{"compound": "ordered CoNiAs0.5P0.5", "space_group": "Imma, No. 74", "method": "HSE03", "remark": "doubtful: the cell and its end members may not have kept one structure", "excess enthalpy over a mechanical mixture of P4/nmm CoNiP and P4/nmm CoNiAs [meV atom⁻¹]": 12.43}
{"compound": "ordered CoNiAs0.25P0.75", "space_group": "I4mm, No. 107", "method": "vdW-DF2", "excess enthalpy over a mechanical mixture of P4/nmm CoNiP and P4/nmm CoNiAs [meV atom⁻¹]": 8.013}